Computed values

When Al3MgY (Cmcm) is calculated with DFT-r2SCAN, the mean interband ε2 from 800 to 2500 nm is 45.
We ran r²SCAN+rVV10 on Bi2Tl3AsTe6 (C2/m) and found that its quadrupole coupling size (As) is 6.43 MHz and its highest NQR line (As) is 3.63 MHz.
When In5IrSc6 (Immm) is calculated with DFT-r2SCAN, the bulk modulus is 78 GPa.
When Bi2AuSe (R-3m) is calculated with r²SCAN+rVV10, the mean Bader charge (Au) is -0.77 e, the mean Bader charge (Bi) is 0.73 e and the mean Bader charge (Se) is -0.70 e.